Simulation summary

Si(111)/Er3Si5 interface, with Ca segregated at the interface / r2SCAN / interfacial energy: -0.17 J m⁻²
AlP(110)/TiSi2 interface / r2SCAN / interfacial energy: 1.50 J m⁻²
ErSi on diamond(001) / r2SCAN / interfacial energy: 4.11 J m⁻²
ZnTe(001)/WGe2 interface / r2SCAN / interfacial energy: 1.31 J m⁻²